First-principles data

Compound  Space group  System  Functional  Remark  Result
Ga3AlP2As2  Pm  neutral gallium vacancy (V_Ga) (site 1 of 3), vs. pure elements, 32 atoms/cell  r2SCAN+D4  -  formation energy 4.6 eV
Sr2In2O5  C2/m  (100)-oriented surface, t_film = 9.6 Å  PBEsol  -  electron affinity 2.8 eV
SrMgAgSn2  I-4m2  -  PET-OMAD-S (machine-learned potential)  without LO-TO splitting  highest zone-center phonon frequency 235 cm-1
Ge5S2Se2Te  R3m  (11-20)-oriented surface, t_film = 3.9 Å  r2SCAN+SOC  doubtful: it includes the strain energy of another functional's geometry  surface energy 0.2 J/m2
NbPd3Zn2  P4/mmm  Ta substituting for Nb, 1 in 4  HSE06  -  density of states within about 0.4 eV of the Fermi level 0.328 states/eV per atom
YRh3P  I4mm  (100) surface, 5.9 Å film  r2SCAN+SOC  -  calculated band gap 0.0 eV
Ir5Rh4  Immm  (010)-oriented surface, t_film = 8.1 Å  r²SCAN  -  mean distance to the nearest neighbour 2.588 Å; distance between the film's outermost nuclei 6.490 Å; shortest distance between two atoms 2.562 Å
MgHfN2  R-3m  (10-10)-oriented surface, t_film = 5.5 Å  HSE06  -  calculated band gap 0.3 eV
AgCuGa4  P4/mmm  (101)-oriented surface, t_film = 10.2 Å  EV93  -  density of states within about 0.2 eV of the Fermi level 0.354 states/eV per atom
K4H3F  I4/mmm  (100)-oriented surface, t_film = 5.5 Å  HSE06  -  calculated smallest direct gap 3.978 eV
Y3Ni2CuAl3  P-62m  -  LDA  doubtful: it includes the strain energy of another functional's geometry  formation energy -0.5 eV/atom
Sr3VSi2O8  P-3m1  neutral strontium vacancy (Vac_Sr) (6-fold site), supercell size: 42 atoms  r²SCAN  -  net spin moment of the cell 7 μB; largest spin moment on one atom 2.333 μB
ZrV2Te6  C2/m  nanosheet, 2 monolayers  r2SCAN+D3(BJ)  doubtful: the cells may differ in a second way, such as a distortion that only some of them made, so their differences needn't come from the stated change  density of states within about 0.2 eV of the Fermi level 0.500 states/eV per atom; spin polarisation near the Fermi level 59.25 %; largest spin moment on one atom 1.777 μB
Ni2In2Bi  P3m1  (11-20) surface, 4.4 Å film  r²SCAN  doubtful  density of states within about 0.2 eV of the Fermi level 0.502 states/eV per atom
In2Te3  R-3c  -  r2SCAN+D3(BJ)  -  density of states within about 0.2 eV of the Fermi level 0.117 states/eV per atom
Ir6NiGa5  Immm  (001)-oriented surface, t_film = 12.7 Å  PBEsol  -  surface energy 1.6 J/m2
V5Mo4  I4/mmm  -  PBEsol  -  volume 14 Å³/atom
YAlN2  P-4m2  substitutional germanium impurity at the aluminum site (Ge_Al), sublattice concentration 1/8  PET-OMAD-S (machine-learned potential)  -  substitution energy 2.1 eV
Pd8AuIn2  Immm  (010)-oriented surface, t_film = 10.6 Å  r²SCAN  -  mean distance to the nearest neighbour 2.677 Å; distance between the film's outermost nuclei 9.626 Å; shortest distance between two atoms 2.587 Å
Sc2Bi2TeSe  P4mm  -  PBEsol  -  volume 25 Å³/atom
RuIr2Co  -  (100) surface slab, ~8 Å slab cut parallel to {110} of the tetragonal parent structure, with Ni occupying the outermost Ru sites  HSE06  doubtful  work function 4.7 eV
V5RhSi2  P-4m2  neutral vanadium vacancy (Vac_V) (site 1 of 2), supercell size: 32 atoms  LDA  -  density of states within about 0.4 eV of the Fermi level 0.796 states/eV per atom
Ru5Pt4  I4/mmm  (110)-oriented surface, t_film = 11.5 Å  r2SCAN+SOC  -  density of states within about 0.2 eV of the Fermi level 0.983 states/eV per atom
La6In2Sb  P-62m  (10-10)-oriented surface, t_film = 15.1 Å  r²SCAN  -  mean distance to the nearest neighbour 3.254 Å; distance between the film's outermost nuclei 12.95 Å; shortest distance between two atoms 3.208 Å